Computed values

r2SCAN+rVV10 gives the (010) face of monoclinic Mg3Te2Se (Cc) (Mg termination above Te and, on the other side, MgTeSe termination above Mg) an average surface energy of 0.51 J/m², an E_SS − E_V (filled surface states) of 0.11 eV and a mean tensile surface stress averaged over in-plane directions of 0.2 N/m.